Calculated properties

* aniline adsorbed on diamond(111), with one H on each top C atom, non-dissociative adsorption, θ = 1.14 nm⁻²: r2SCAN+rVV10 q$_{ads}$ (Bader, net) 0.00 e, vacuum level shift upon adsorption 0.30 eV
* H$_2$O on Si-terminated PtSi(011) (cell axes b < a < c) pre-covered with 7.6 O/nm², supercell area of 1.58 nm²: rev-vdW-DF2 (remark: the surface itself rearranges; the layer rearranges into a lower form than its reference; the layer has a lower arrangement that the search missed; may include a further rebuilding of the surface) total net Bader charge summed over the adsorbate atoms -0.03 e, work-function difference between the surface with and without the adsorbate -0.24 eV, highest harmonic wavenumber of the adsorbate 3522 cm^-1
* CHCHCHC adsorbed on the Ir (100) facet: rev-vdW-DF2 total net Bader charge summed over the adsorbate atoms -0.58 e, adsorption-induced work function shift Δφ for a surface area of 1.19 nm² per adsorbate -0.63 eV, highest harmonic wavenumber of the adsorbate 3071 cm^-1
* CH$_3$N(CH$_2$)CH$_2$CH$_2$N(CH$_3$)CH$_3$ on Al-terminated NiAl(100): rev-vdW-DF2 total net Bader charge summed over the adsorbate atoms -1.09 e, adsorption-induced work function shift Δφ for a surface area of 1.0 nm² per adsorbate -1.55 eV, highest harmonic wavenumber of the adsorbate 3016 cm^-1
* NH$_3$ adsorbate on Mo(110) precovered with acetylacetonate (acac) at an areal density of 1.7 nm⁻², 1.75 nm² cell, acac: acetylacetonate: rev-vdW-DF2 (remark: the search may have missed a lower arrangement of the layer) total net Bader charge summed over the adsorbate atoms 0.07 e, work-function difference between the surface with and without the adsorbate -0.28 eV, highest harmonic wavenumber of the adsorbate 3433 cm^-1
* SiH$_3$Cl/Si-terminated Mo$_3$Si(110) with an Mo precoverage of 17.7 nm⁻², supercell area of 1.35 nm²: rev-vdW-DF2 (remark: an adsorbed state may be short-lived; it may split as it lands) total net Bader charge summed over the adsorbate atoms -0.05 e, work-function difference between the surface with and without the adsorbate -0.47 eV, highest harmonic wavenumber of the adsorbate 2219 cm^-1
* SiH$_2$I/CoSi(100) adsorption system (Co/Si-terminated, 4.3 PF$_3$/nm² preadsorbed), supercell area of 1.17 nm²: rev-vdW-DF2 total net Bader charge summed over the adsorbate atoms 0.11 e, work-function difference between the surface with and without the adsorbate 0.19 eV, highest harmonic wavenumber of the adsorbate 2163 cm^-1
* SiH$_2$Cl adsorbed on Si-terminated CoSi$_2$(111) precovered with 3.4 acac per nm², 1.49 nm² cell, acac: acetylacetonate: rev-vdW-DF2 (remark: the surface itself rearranges; the layer rearranges into a higher form than its reference, and a lower one may exist; the layer has a lower arrangement that the search missed) total net Bader charge summed over the adsorbate atoms -0.29 e, work-function difference between the surface with and without the adsorbate 0.35 eV, highest harmonic wavenumber of the adsorbate 2204 cm^-1
* adsorbed Si atom on Si-precovered Ru(0001), precoverage 11.8 × 10¹⁴ cm⁻², supercell area of 1.02 nm²: rev-vdW-DF2 (remark: the layer has a lower arrangement that the search missed) total net Bader charge summed over the adsorbate atoms 0.21 e, work-function difference between the surface with and without the adsorbate -0.10 eV, highest harmonic wavenumber of the adsorbate 305 cm^-1
* aniline adsorbed on AlN(10-10), with one OH on each top Al and one H on each top N, coverage 1.08 per nm², intact: r2SCAN+rVV10 (remark: the surface is metastable, as it has a lower form) q$_{ads}$ (Bader, net) 0.04 e, vacuum level shift upon adsorption -0.29 eV
* HOAc on an otherwise adsorbate-free Nb(110) facet, non-dissociative adsorption, θ = 0.81 nm⁻²: r2SCAN+rVV10 (remark: at best metastable, as a reacted form is lower in r2SCAN+rVV10) q$_{ads}$ (Bader, net) -1.21 e, ΔΦ$_{ads}$ -0.81 eV
* atomic N adsorbed on bare Ni(100), coverage 1.04 per nm²: r2SCAN+rVV10 q$_{ads}$ (Bader, net) -1.05 e, ΔΦ$_{ads}$ 0.06 eV, modulus of the adsorbate's Hirshfeld-projected spin magnetic moment 0.09 Bohr magnetons